DFT results

Compound & Space group & Functional & Remark & Mixing energy relative to IrSnSe$_4$ and IrGeSe$_4$ in the C2/m structure [meV/atom] \\
\hline
SnIr$_2$GeSe$_8$ & P$\bar{1}$ & rVV10 & doubtful: the cell and its end members may not have kept one structure & 5.054 \\